| Compound | System | Method | Remark | Quadrupole coupling C_Q of ¹¹⁵In [MHz] | Field-gradient asymmetry η |
|---|---|---|---|---|---|
| a-InZnO (In:Zn = 2:1) | In atom (with a share of the trapped electrons; neighbours O at 2.14, 2.15, 2.18 and 2.39 Å; nearest metal In at 2.98 Å; 2.41 Å from the defect) at interstitial H (charge -1; as a hydroxyl; nearest metals In at 2.4 Å, In at 2.5 Å, Zn at 2.6 Å, In at 2.7 Å and In at 2.8 Å) | r2SCAN | such values missed their lab check, which had only other elements; a learned potential made the glass; it may ionize in a larger cell; metals trap two of the electrons, and in HSE06 such forms are almost never as stable as charge +1; includes a lasting rearrangement of the glass; the sign means little, as η is near 1 | -174 | 0.97 |